First-principles data

HSE06 gives Co2PuSi2 [Fmmm] a density of states within about 0.4 eV of the Fermi energy of 0.264 states/eV per atom and a maximum local spin moment of 4.707 μB.

HSE12s predicts that Au replacing Ni in Cu3Au-type Ni3Pt (1 of 24 replaced) (remark: doubtful: the cell isn't fully relaxed) has a density of states within about 0.4 eV of the Fermi energy of 0.273 states/eV per atom, a spin polarization near E_F of -41.45 %, a total spin moment per cell of 27.38 μB and a maximum local spin moment of 1.410 μB.

r2SCAN+SOC gives neutral antisite Au on the Pt sublattice in AuPt2Sc3 [P4/mmm] (simulation box of 24 atoms) a density of states within about 0.4 eV of the Fermi energy of 0.574 states/eV per atom.

HSE06 gives Ge replacing Si (site 2 of 3) in CoSi4 [P3_121] (1 of 24 replaced) a density of states within about 0.4 eV of the Fermi energy of 0.178 states/eV per atom.

r2SCAN-L gives Sc4Y2P2As3Sb [Cm] a density of states within about 0.4 eV of the Fermi energy of 0.127 states/eV per atom.

vdW-DF-C09 gives NiRh2Ta [P4/mmm] a density of states within about 0.4 eV of the Fermi energy of 0.675 states/eV per atom.

vdW-DF2 gives Fe6ScGe4 [R-3m] (remark: not the ground state) a density of states within about 0.4 eV of the Fermi energy of 1.014 states/eV per atom, a spin polarization near E_F of -31.27 % and a maximum local spin moment of 1.886 μB.

PBEsol gives Co2La2GeSi [P4mm] a density of states within about 0.4 eV of the Fermi energy of 0.729 states/eV per atom, a spin polarization near E_F of 12.57 %, a G_Hill of 32.75 GPa, a Hill-averaged Young's modulus of 83.65 GPa, an elastic stiffness constant C11 of 140.7 GPa and an elastic stiffness constant C12 of 36.42 GPa.

r2SCAN predicts that SnGe3C2 [P3m1] has a density of states within about 0.4 eV of the Fermi energy of 0.134 states/eV per atom.

HSEsol predicts that Zr3CP [Cmcm] has a density of states within about 0.4 eV of the Fermi energy of 0.339 states/eV per atom.

HSE06 predicts that a neutral Ir-site vacancy in GaIr3Y2 [P6_3/mmc] (simulation box of 36 atoms) has a density of states within about 0.4 eV of the Fermi energy of 0.435 states/eV per atom.

PBEsol predicts that neutral Ar at an interstitial site in Zn2AgMgSe4 [I-42m] (simulation box of 32 atoms) (remark: doubtful: the cells may differ in a second way, such as a distortion that only some of them made, so their differences needn't come from the stated change) has a density of states within about 0.4 eV of the Fermi energy of 0.337 states/eV per atom.